RuCdIn$_{2}$ (space group No. 136) by r²SCAN+rVV10 -> largest atomic magnetic moment 0.47 Bohr magnetons, saturation magnetisation μ_0M_s 0.08 T, absolute DOS spin polarization at E$_{F}$ 24 %, ferromagnetic stabilization energy relative to the lowest competing magnetic order 5 meV per magnetic atom
CoRu3Sn (space group Cm) by DFT (r2SCAN) (remark: the magnetic order is undecided) -> largest atomic magnetic moment 1.65 Bohr magnetons, saturation magnetisation μ_0M_s 0.00 T, absolute DOS spin polarization at E$_{F}$ 0.00 %, ferromagnetic stabilization energy relative to the lowest competing magnetic order -1 meV per magnetic atom
K$_{4}$Fe$_{4}$(PO$_{4}$)$_{5}$ (space group No. 9) by r²SCAN+U -> largest atomic magnetic moment 3.95 Bohr magnetons, saturation magnetisation μ_0M_s 0.00 T, ferromagnetic stabilization energy relative to the lowest competing magnetic order -13 meV per magnetic atom
Y$_{3}$VO$_{6}$ (space group No. 148) by DFT (r2SCAN) (remark: the magnetic order is undecided) -> largest atomic magnetic moment 1.58 Bohr magnetons, saturation magnetisation μ_0M_s 0.17 T, ferromagnetic stabilization energy relative to the lowest competing magnetic order 0.0 meV per magnetic atom